InGaZnO4 (amorphous, low density, 5.53 g/cm³), In atom (neighbours O at 2.10, 2.10, 2.13, 2.18 and 2.21 Å; nearest metal Ga at 2.91 Å; 4.75 Å from the defect) at an O vacancy (charge +1; the missing O was bonded to 2 In and 1 Ga; nearest metals In at 2.0 Å, Ga at 2.0 Å, In at 2.7 Å, Ga at 2.9 Å and Zn at 3.3 Å) by HSE06 on r2SCAN geometries (remark: a learned potential made the glass; this form is never the stable one in HSE06) => site-projected s spin magnetisation (PAW sphere) 0.003 electrons, p-orbital spin population in the atom's PAW sphere 0.002 electrons, spin-up minus spin-down d occupation in the atom's PAW sphere 0.001 electrons